Calculated properties

Calculations on a (100)-oriented surface of Sr₂Pd₂Ag in P4/mbm, no. 127 (14.8 Å thick film) with HSE06 yield a calculated Eg of 0.0 eV.

Calculations on Cs₂Pt₂NiSe₄ in Fmmm, no. 69 with HSE12s yield a calculated Eg of 2.1 eV.

Calculations on Sc₄FeTe in C2/c, no. 15 with HISS yield a calculated Eg of 0.0 eV.

Calculations on a (101)-oriented surface of Y₈InSe₄ in I4/m, no. 87 (3.8 Å thick film) with HISS yield a calculated Eg of 0.0 eV.

With HSE06, we obtain for a (010)-oriented surface of MgAu₃Zn₄ in C2/m, no. 12 (9.1 Å thick film) a calculated Eg of 0.0 eV.

With r2SCAN+rVV10, we obtain for the (010) surface of Ga3NP2 in Imm2 (21.9 Å film) a calculated Eg of 0.7 eV.

Calculations on Ir₆Rh₆TiAl₃ in Fmm2, no. 42 with HSE06 yield a calculated Eg of 0.0 eV.

Calculations on Ti5V3N2 in I4/mmm with HISS yield a calculated Eg of 0.0 eV.